Simulation summary

MgRuIr2Ga4 (space group R-3m) by r2SCAN meta-GGA → ε2^inter(3 eV) 10, ε2^inter(5 eV) 9.0